Calculated properties

| formula | system | functional | remark | binding energy E_b of the chlorine 2p3/2 level with respect to the vacuum level of the surface without adsorbates (calibrated to one measured line) [eV] |
|---|---|---|---|---|
| bare (101) surface of anatase TiO2 | Cl atom (in Cl3Si; bonded to Si) of reacted SiCl4 (split into Cl3Si (on O and Ti) and Cl (on Ti)), 0.86 nm⁻² coverage | r2SCAN ΔSCF on r2SCAN+rVV10 geometries | its lab check passed, but had no case like this; other products may be lower | 205.51 |